First-principles data

We ran PET-MAD-S 1.6 (machine-learned potential) on ordered YAl$_{0.5}$In$_{0.5}$O$_{3}$ (Cm, no. 8) (-1% (100) biaxial strain) and found that its softest optical mode frequency at q = 0 (negative if unstable) is 88.28 cm^-1.
We ran GGA-PBEsol on CsRbK2Au2Sb2 (Pm) and found that its softest optical mode frequency at q = 0 (negative if unstable) is 28.19 cm^-1.